- defect chalcopyrite CdAl2Te4 (I-4): DD-RSH-CAM with spin-orbit coupling calculated band gap 2.61 eV
- Ba2Zn2As2O11Te (P21/c, no. 14): DFT-r2SCAN theoretical density 5.04 g/cm^3, decomposition energy (negative if stable) -3 meV per atom, cohesive energy E_c 4.54 eV/atom
- Cu2K2Te5 (Cmcm, no. 63): DFT-r2SCAN shear modulus 15 GPa, elastic modulus 38 GPa
- Hf15LiGe16 (Cm, no. 8), NM calculation: DFT-r2SCAN V/N 18.1 Å^3/atom